DFT results

CoAg6Al intermetallic [P4/mmm], (001) biaxial strain, ε = +1.5%; r²SCAN; net spin moment 0.00 Bohr magnetons per atom